DFT results

compound & system & functional & remark & result \\
\hline
a-GaZnO (Ga:Zn = 1:1) & Ga atom (bonded to 4 O; 3.41 Å from the defect) at interstitial H (charge -1; as a hydroxyl; nearest metals Zn at 2.5 Å, Zn at 2.6 Å, Zn at 3.0 Å, Ga at 3.0 Å and Zn at 3.2 Å) & HSE06 on r²SCAN geometries & such values missed their lab check; a learned potential made the glass; metals trap two of the electrons; the sign means little, as η is near 1 & nuclear quadrupole coupling constant C_Q of ⁷¹Ga -9.0 MHz \\
amorphous oxide with a metal composition of In:Ga:Zn = 1:4:1 & Ga atom (bonded to 4 O; 2.84 Å from the defect) at interstitial H (charge -1; as a hydroxyl; nearest metals Ga at 2.4 Å, Ga at 2.6 Å, Zn at 2.7 Å, Ga at 2.8 Å and In at 3.0 Å) & LAK on r²SCAN geometries & such values missed their lab check; a learned potential made the glass; it may ionize in a larger cell; metals trap two of the electrons, and in HSE06 such forms are almost never as stable as charge +1 & nuclear quadrupole coupling constant C_Q of ⁷¹Ga -7.5 MHz \\
Ga2O3 in the amorphous phase & Ga atom (with a share of the trapped electrons; neighbours O at 1.88 and 1.99 Å; H at 1.58 Å; nearest metal Ga at 2.40 Å; 1.0 Å from the defect) at an O vacancy with one H 2.3 Å away (charge -1; as H on metal; the missing O was bonded to 3 Ga; the metals nearest to the vacant site are Ga at 1.0 Å, Ga at 1.7 Å, Ga at 3.0 Å, Ga at 3.5 Å and Ga at 3.6 Å) & HSE06 on r²SCAN geometries & such values missed their lab check; a learned potential made the glass; metals trap two of the electrons; includes a lasting rearrangement of the glass; the sign means little, as η is near 1 & nuclear quadrupole coupling constant C_Q of ⁷¹Ga 27.9 MHz; ηQ 0.99 \\
amorphous In-Ga-Zn oxide (In:Ga:Zn = 10:1:1) & Ga atom (bonded to 4 O; 1.97 Å from the defect) at an O vacancy (charge +2; the missing O was bonded to 3 In and 1 Ga; nearest metals Ga at 2.0 Å, In at 2.3 Å, In at 2.4 Å, In at 2.9 Å and In at 3.5 Å) & LAK on r²SCAN geometries & such values missed their lab check; a learned potential made the glass; includes a lasting rearrangement of the glass; the sign means little, as η is near 1 & nuclear quadrupole coupling constant C_Q of ⁷¹Ga -14.6 MHz \\